Computed values

crystal; space group; system; theory; remark; result
WSe2; P63/mmc, No. 194; 2H polytype, [10-10] uniaxial tension, all other stress components zero; r2SCAN+rVV10; -; "gap between the layers (at 0% tensile strain) 3.254 Å; gap between the layers (at 1% tensile strain) 3.253 Å; gap between the layers (at 2.5% tensile strain) 3.251 Å; gap between the layers (at 5% tensile strain) 3.242 Å; gap between the layers (at 7.5% tensile strain) 3.228 Å; gap between the layers (at 10% tensile strain) 3.217 Å"
P; Cmce; black-phosphorus-type structure, axes a < c < b, in tension along [010], other stresses relaxed; r2SCAN+rVV10; past the first instability in r2SCAN+rVV10; "gap between the layers (at 7.5% tensile strain) 3.623 Å; gap between the layers (at 10% tensile strain) 3.758 Å; gap between the layers (at 12.5% tensile strain) 3.894 Å; gap between the layers (at 15% tensile strain) 4.030 Å"